Computed values

## methylated amorphous SiO2 (a model of SiOCH), with 2.8 Si-CH3 and 1.4 OH per nm², carrying the product of O-H* + Ru(dmbd)(CO)3 → O-Ru(CO)3(dmbd·H)*, reaction Ru(CO)3(dmbd·H)* + H2 → Ru(CO)2(dmbd·H)(H2)* + CO, lateral cell area 1.45 nm², under 10 Pa of gas
transition-state theory on ωB97M-V//r2SCAN+rVV10 results
remark: not checked against measurements; one patch of a glass that a learned potential made; the ligand could probably leave far faster unaided; the saddle may be that of another motion; the slab may have a lower form; with estimated vibrations
log10 of the rate constant of the reaction from the adsorbed state in s⁻¹ (250 °C): -0.8